Simulation summary

DFT (PBEsol) run on Cd4Zn2SeS3Te2 (space group C2), -3% biaxial strain in the (001) plane finished: strain energy = 8.711 meV per atom, avg. in-plane stress (+ = tension) = -1.827 GPa
r2SCAN meta-GGA run on Al5P4Sb (space group I-4), -3% biaxial strain in the (001) plane finished: strain energy = 16.82 meV per atom, avg. in-plane stress (+ = tension) = -4.212 GPa
DFT (PBEsol) run on Hg3Zn2Te5 (space group I-4m2), -1.2% uniaxial strain along [001] finished: strain energy = 0.405 meV per atom, σ (uniaxial, tension positive) = -0.335 GPa
DFT (PBEsol) run on Mg2C3 (space group C2/m), +3.6% uniaxial strain along [001] finished: strain energy = 3.253 meV per atom, σ (uniaxial, tension positive) = 2.833 GPa
PET-OMat-S (machine-learned potential) run on VMnAl2 (space group F-43m), -1% uniaxial strain along [110] finished: strain energy = 0.560 meV per atom, σ (uniaxial, tension positive) = -1.391 GPa
PET-OMAD-S (machine-learned potential) run on SrPdH4 (space group Immm), +1.5% shear strain between [001] and [100] finished: strain energy = 0.069 meV per atom, stress in shear = 0.112 GPa
HSE06 hybrid DFT run on Y2BiO2 (space group I4/mmm), +3% uniaxial strain along [100] (remark: doubtful) finished: strain energy = 4.925 meV per atom
DFT (PBEsol) run on wurtzite MgSe (space group P63mc), +2.25% uniaxial strain along [1-100], other dimensions held finished: strain energy = 2.744 meV per atom, σ (uniaxial, tension positive) = 1.522 GPa
N12 run on NbAs (space group I41md), +5.4% shear strain between [100] and [001] finished: strain energy = 14.64 meV per atom, stress in shear = 5.513 GPa
MACE-MPA-0+D3(BJ) (machine-learned potential) run on La6IrO12 (space group R-3), +2.4% uniaxial strain along [0001], other dimensions held finished: strain energy = 4.939 meV per atom, σ (uniaxial, tension positive) = 3.959 GPa
MACE-MPA-0 (machine-learned potential) run on MgBiO3 (space group R-3), +1% biaxial strain in the (10-10) plane finished: strain energy = 1.910 meV per atom, avg. in-plane stress (+ = tension) = 2.178 GPa
MEAM (force field) run on body-centered cubic Mo, -0.8% biaxial strain in the (110) plane finished: strain energy = 2.905 meV per atom, avg. in-plane stress (+ = tension) = -3.759 GPa